Simulation summary

La3Pd2Ag (R-3c) | DFT (PBEsol) | elastic constant C33 93.05 GPa | elastic constant C44 16.93 GPa | Poisson's ratio (Hill average) 0.404 | longitudinal speed of sound in a polycrystal 3.250 km/s | transverse speed of sound in a polycrystal 1.307 km/s | elastic Debye temperature 146.2 K
cubic TiPdPb (No. 216), gallium substituting for lead (GaPb), on 1 of 8 sublattice sites | DD-r2SCANH | theoretical gap between filled and empty levels 0.000 eV